Simulation summary

| Crystal | Space group | System | Functional | Remark | Result |
|---|---|---|---|---|---|
| GaN | P63mc | N vacancy at the threading edge (a-type) dislocation, Burgers vector 1/3⟨11-20⟩, line along [0001], glide plane (1-100), core structure: 8 ring, one defect per 10.4 Å of line | HSE06 on r2SCAN geometries | the same calculation in r2SCAN missed its lab check in Si; the core shifts or is rebuilt, so it depends on the defects' spacing; may include the metastable core's own relaxation | defect–dislocation binding energy for q = +1, positive for attraction 3.08 eV |
| gallium monoarsenide | #216 | Ga-site Ni at a perfect (undissociated) screw dislocation, Burgers vector 1/2⟨110⟩, line along ⟨110⟩, core structure: glide set, reconstructed with a double period, one defect per 16.0 Å of line | dielectric-dependent r2SCAN hybrid on r2SCAN geometries | the same calculation in r2SCAN missed its lab check in Si | defect–dislocation binding energy for q = -1, positive for attraction 0.48 eV |
| elemental silicon | #227 | Hf interstitial at the interstitial-type Frank partial dislocation, Burgers vector 1/3⟨111⟩, line along ⟨110⟩, fault plane (111), core structure: 5/7 ring, with every atom fourfold, one defect per 15.4 Å of line | HSE06 on r2SCAN geometries | the same calculation in r2SCAN missed its lab check | binding energy to the dislocation (positive = attractive) for a mid-gap Fermi level, charge state 0 at the core and +1 in the bulk 1.85 eV; defect–dislocation binding energy for q = +1, positive for attraction 1.66 eV; defect–dislocation binding energy for q = 0, positive for attraction 2.23 eV |
| Ge | Fd-3m | Mn on Ge's site at the 90° Shockley partial, Burgers vector 1/6⟨112⟩, line along ⟨110⟩, glide plane (111), core structure: glide set, with the single-period reconstruction, one defect per 16.1 Å of line | r2SCAN meta-GGA | this method missed its lab check in Si; the clean core has a lower form, which was corrected for | binding energy to the dislocation (positive = attractive) for a mid-gap Fermi level, charge state -1 at the core and -2 in the bulk 1.20 eV; defect–dislocation binding energy for q = 0, positive for attraction 1.06 eV; defect–dislocation binding energy for q = -1, positive for attraction 1.09 eV |